When O diffusion along the fcc-Ir (001) Σ5 twist grain boundary is calculated with DFT-PBEsol (remark: the same calculation in r2SCAN missed its lab check), the substitutional O energy relative to the most stable O site there is 0.04 eV and the relative energy of interstitial O, referenced to the most stable O state there is 0.00 eV.
We ran DFT-r2SCAN on O diffusion along the coincidence interface of Mo(110) with N-terminated wurtzite AlN(000-1) (lattices matched 6:5 by surface cells, in-plane rotation 19.5°, AlN lattice strained to fit by 1.4% and -0.6%) (remark: this method missed its lab check; an idealized interface) and found that its substitutional O energy relative to the most stable O site there is 0.00 eV and its relative energy of interstitial O, referenced to the most stable O state there is 0.27 eV.